DFT results

| crystal | system | method | remark | orders of magnitude in uptake-rate ratio, TiN(100) over Si3N4, at 150 °C | orders of magnitude in uptake-rate ratio, TiN(100) over Si3N4, at 250 °C | orders of magnitude in uptake-rate ratio, TiN(100) over Si3N4, at 350 °C |
|---|---|---|---|---|---|---|
| clean TiN(100) vs. amorphous Si3N4 (4.3 NH2/nm², 4.3 NH/nm²) | initial uptake of bis(ethylcyclopentadienyl)ruthenium after the inhibitor hexanethiol (100 Pa; a layer with a one-molecule gap in each cell wherever it stays), precursor at 10 Pa | transition-state theory on r2SCAN+rVV10 (no better than guessing on published processes) | this method missed its lab check on sticking probabilities; first steps on ideal surfaces, not a film's selectivity; one patch of a glass that a learned potential made; the slab has a lower form; this approach missed its lab check on selectivity; uptake on Si3N4 is rough; uptake on TiN(100) may be too low | -11.2 | -9.0 | -7.4 |